{"compound": "shorted metal/AlN/metal structure ((0001)-oriented wurtzite film, Ru(0001) electrodes)", "system": "6 cation planes thick, hcp Ru strained to fit the film, abrupt single-domain model", "method": "r2SCAN+rVV10", "remark": "not checked against measurements; the film is so thin that its interfaces distort its middle; sensitive to the k-mesh", "through-thickness electric field in the film (positive along P, negative against it) [MV/cm]": 1.2}
{"compound": "short-circuited Ru(0001)/Hf0.5Zr0.5O2(111)/Ru(0001) capacitor with a polar Pca2_1 film", "system": "6 cation planes thick, ordered alloy, hcp Ru strained to fit the film, abrupt single-domain model, polarization counted from cubic fluorite, with 1/2 O removed and 1/2 N added for each outermost cation at its top interface, polarized toward the top interface", "method": "TASK on r2SCAN+rVV10 geometries", "remark": "not checked against measurements", "through-thickness electric field in the film (positive along P, negative against it) [MV/cm]": -1.3}